DFT results

Task: estimate the r2SCAN+rVV10 result for Y2O3(110) with a CaPtO3(110) overlayer.
Answer: work of separation 2.66 J/m², shortest distance across 2.02 Å and interface dipole 1.34 eV

Task: estimate the r2SCAN with HSE06 band edges result for a Ti2AlN/ZnTe(001) stack (remark: this method failed a lab check: a barrier's change between two contacts on one III–V crystal; this method failed a lab check: a barrier's change between two nitrides or other such compounds on Si or Ge).
Answer: electron barrier 1.24 eV and hole barrier 0.717 eV

Q: What does r2SCAN+rVV10 give for Pm-3m RbCaF3(100) on P63/m LaBr3(11-20)?
A: The work of separation is 0.183 J/m², the shortest distance across is 3.12 Å and the interface dipole is 0.180 eV.

Task: estimate the r2SCAN+rVV10 with HSE06 band edges result for the NaF(100)/MgSiN2(010) interface, lattice match 2.
Answer: valence offset (film less substrate) -3.48 eV and conduction offset (film less substrate) -0.232 eV